Calculated properties

According to HSE06+D3(BJ), BiTaS4 (P2/m) has a shear modulus (Hill average) of 32.45 GPa, a Young's modulus (Hill average) of 78.25 GPa and a Poisson's ratio (Hill average) of 0.206. According to PET-OMAD-S (machine-learned potential), Rh2In2Sn (P-3m1) has a shear modulus (Hill average) of 48.81 GPa, a Young's modulus (Hill average) of 129.5 GPa, an elastic constant C11 of 187.2 GPa, an elastic constant C12 of 98.94 GPa, an elastic constant C13 of 84.52 GPa and an elastic constant C33 of 207.8 GPa. According to SevenNet-l3i5 (machine-learned potential), Rb3CoH6 (Fm-3m) has a shear modulus (Hill average) of 13.85 GPa, a Young's modulus (Hill average) of 36.01 GPa, an elastic constant C11 of 51.55 GPa, an elastic constant C12 of 19.23 GPa, an elastic constant C44 of 12.49 GPa and a Poisson's ratio (Hill average) of 0.300. At the DFT (LDA) level, SnSO3 (P21/m) (remark: doubtful: the cell is unstable against strain in DFT) shows a shear modulus (Hill average) of 26.17 GPa, a Young's modulus (Hill average) of 70.28 GPa, a Poisson's ratio (Hill average) of 0.343, a longitudinal speed of sound in a polycrystal of 4.704 km/s, a transverse speed of sound in a polycrystal of 2.300 km/s and an elastic Debye temperature of 324.3 K. According to MACE-MPA-0 (machine-learned potential), Hf6IrCo (I4/mmm) has a shear modulus (Hill average) of 42.37 GPa, a Young's modulus (Hill average) of 114.5 GPa, an elastic constant C11 of 179.7 GPa, an elastic constant C12 of 107.2 GPa, an elastic constant C13 of 108.7 GPa and an elastic constant C33 of 154.2 GPa. At the DFT-PBEsol level, AgTlTe2 (I-42d) (on the lattice of AgInTe2) shows a shear modulus (Hill average) of 11.75 GPa, a Young's modulus (Hill average) of 32.61 GPa, an elastic constant C11 of 57.39 GPa, an elastic constant C12 of 43.81 GPa, an elastic constant C13 of 43.71 GPa and an elastic constant C33 of 56.48 GPa. According to DFT-PBEsol, LaYCu2O4 (P-3m1) has a shear modulus (Hill average) of 28.66 GPa, a Young's modulus (Hill average) of 79.52 GPa, an elastic constant C11 of 169.8 GPa, an elastic constant C12 of 73.11 GPa and an elastic constant C13 of 87.65 GPa. According to GAM, K5PtAuO2 (P4/mmm) has a shear modulus (Hill average) of 11.91 GPa, a Young's modulus (Hill average) of 30.05 GPa, an elastic constant C11 of 41.46 GPa, an elastic constant C12 of 6.00 GPa, an elastic constant C13 of 9.27 GPa and an elastic constant C33 of 61.02 GPa. At the PET-OMat-S+D3(BJ) (machine-learned potential) level, ZrSn2S4Se2 (Cm) shows a shear modulus (Hill average) of 17.28 GPa, a Young's modulus (Hill average) of 43.75 GPa and a Poisson's ratio (Hill average) of 0.266. According to DFT-PBEsol, Ba2SrPbS4 (P2/m) (on the lattice of Ba2SrCaS4) has a shear modulus (Hill average) of 29.24 GPa, a Young's modulus (Hill average) of 75.17 GPa, a Poisson's ratio (Hill average) of 0.285, a longitudinal speed of sound in a polycrystal of 4.340 km/s and a transverse speed of sound in a polycrystal of 2.379 km/s. According to PET-OMAD-S (machine-learned potential), ScPt2Cu (P4/mmm) has a shear modulus (Hill average) of 82.94 GPa, a Young's modulus (Hill average) of 215.3 GPa, an elastic constant C11 of 266.2 GPa, an elastic constant C12 of 131.1 GPa, an elastic constant C13 of 135.8 GPa and an elastic constant C33 of 258.5 GPa. According to PET-OMat-S (machine-learned potential), Ba3Pd2Zn2 (Immm) has a shear modulus (Hill average) of 12.41 GPa, a Young's modulus (Hill average) of 32.06 GPa, a Poisson's ratio (Hill average) of 0.291, a longitudinal speed of sound in a polycrystal of 2.699 km/s, a transverse speed of sound in a polycrystal of 1.464 km/s and an elastic Debye temperature of 154.9 K. At the PET-OMat-S (machine-learned potential) level, CoCu2In3 (P-3m1) shows a shear modulus (Hill average) of 20.78 GPa, a Young's modulus (Hill average) of 57.95 GPa, an elastic constant C11 of 130.9 GPa, an elastic constant C12 of 80.96 GPa, an elastic constant C13 of 68.06 GPa and an elastic constant C33 of 127.5 GPa. According to MACE-MPA-0 (machine-learned potential), Ni3PdTe8 (C2/m) has a shear modulus (Hill average) of 19.78 GPa, a Young's modulus (Hill average) of 51.57 GPa, a Poisson's ratio (Hill average) of 0.304, a longitudinal speed of sound in a polycrystal of 3.056 km/s, a transverse speed of sound in a polycrystal of 1.623 km/s and an elastic Debye temperature of 187.1 K. At the SevenNet-0+D3(BJ) (machine-learned potential) level, NaAlTe2 (P-3m1) shows a shear modulus (Hill average) of 19.01 GPa, a Young's modulus (Hill average) of 50.24 GPa, an elastic constant C11 of 67.66 GPa, an elastic constant C12 of 35.70 GPa, an elastic constant C13 of 32.47 GPa and an elastic constant C33 of 87.87 GPa. At the MACE-MPA-0 (machine-learned potential) level, Ba3GeO5 (P-43m) shows a shear modulus (Hill average) of 24.61 GPa, a Young's modulus (Hill average) of 65.86 GPa, an elastic constant C11 of 91.46 GPa, an elastic constant C12 of 55.81 GPa, an elastic constant C44 of 30.55 GPa and a Poisson's ratio (Hill average) of 0.338. At the MACE-MPA-0 (machine-learned potential) level, TaMo2O8 (C2/m) shows a shear modulus (Hill average) of 22.65 GPa, a Young's modulus (Hill average) of 54.79 GPa, a Poisson's ratio (Hill average) of 0.209, a longitudinal speed of sound in a polycrystal of 3.665 km/s, a transverse speed of sound in a polycrystal of 2.223 km/s and an elastic Debye temperature of 287.3 K. According to DFT-PBEsol, Ga3AlBP5 (R3m) has a shear modulus (Hill average) of 55.58 GPa, a Young's modulus (Hill average) of 139.1 GPa, an elastic constant C11 of 165.7 GPa, an elastic constant C12 of 54.82 GPa and an elastic constant C13 of 47.88 GPa. According to GFN1-xTB (tight binding), TaPd7 (Fm-3m) has a shear modulus (Hill average) of 55.52 GPa, a Young's modulus (Hill average) of 150.0 GPa, an elastic constant C11 of 219.4 GPa, an elastic constant C12 of 141.4 GPa, an elastic constant C44 of 70.34 GPa and a Poisson's ratio (Hill average) of 0.351. According to PET-OMat-S (machine-learned potential), SrBiFeTiO6 (R3) (remark: not the ground state) has a shear modulus (Hill average) of 55.68 GPa, a Young's modulus (Hill average) of 142.0 GPa, an elastic constant C11 of 228.7 GPa, an elastic constant C12 of 98.42 GPa, an elastic constant C13 of 44.01 GPa and an elastic constant C33 of 153.4 GPa. According to SevenNet-l3i5 (machine-learned potential), Fe5PdPt6 (Immm) has a shear modulus (Hill average) of 48.88 GPa, a Young's modulus (Hill average) of 136.0 GPa, a Poisson's ratio (Hill average) of 0.391, a longitudinal speed of sound in a polycrystal of 4.230 km/s, a transverse speed of sound in a polycrystal of 1.790 km/s and an elastic Debye temperature of 249.3 K. According to rev-vdW-DF2, MgY2Te4 (R-3m) has a shear modulus (Hill average) of 18.24 GPa, a Young's modulus (Hill average) of 45.47 GPa, an elastic constant C11 of 67.81 GPa, an elastic constant C12 of 17.93 GPa and an elastic constant C13 of 14.31 GPa. According to PET-OMat-S (machine-learned potential), YSc2Ge4 (Immm) (on the lattice of YSc2Si4) has a shear modulus (Hill average) of 58.13 GPa, a Young's modulus (Hill average) of 149.6 GPa, a Poisson's ratio (Hill average) of 0.287, a longitudinal speed of sound in a polycrystal of 5.677 km/s, a transverse speed of sound in a polycrystal of 3.103 km/s and an elastic Debye temperature of 389.9 K. According to rVV10, CdCoSe2 (P-4m2) (remark: not the ground state) has a shear modulus (Hill average) of 10.54 GPa, a Young's modulus (Hill average) of 27.84 GPa, an elastic constant C11 of 55.75 GPa, an elastic constant C12 of 20.64 GPa, an elastic constant C13 of 19.44 GPa and an elastic constant C33 of 24.64 GPa.